BiGaS3 (bismuth gallium sulfide) [Ama2, orthorhombic], (010) face by r2SCAN+rVV10 -> semilocal electron affinity 4.54 eV, semilocal ionisation energy 6.49 eV
seligmannite PbCuAsS3(110) slab by r2SCAN+rVV10 -> semilocal electron affinity 4.09 eV, semilocal ionisation energy 5.12 eV
ZnInIO6(10-10) slab [P321, trigonal] by r2SCAN+rVV10 -> semilocal electron affinity 6.72 eV, semilocal ionisation energy 8.48 eV
γ-GaSe(0001) slab [R3m, rhombohedral] by r2SCAN+rVV10 -> semilocal electron affinity 3.80 eV, semilocal ionisation energy 5.11 eV [measured: GaSe (phase not stated): electron affinity 3.35 eV, ionisation energy 5.4 eV]
rhombohedral CaUO4(01-12) slab by r2SCAN+rVV10 -> semilocal electron affinity 4.46 eV, semilocal ionisation energy 7.00 eV
Cu4ZrS4 (copper zirconium sulfide) [I-42m, tetragonal], (001) face by r2SCAN+rVV10 -> semilocal electron affinity 4.44 eV, semilocal ionisation energy 6.30 eV
K2CdI2F2(001) slab [I4/mmm, tetragonal] by r2SCAN+rVV10 -> semilocal electron affinity 3.56 eV, semilocal ionisation energy 6.61 eV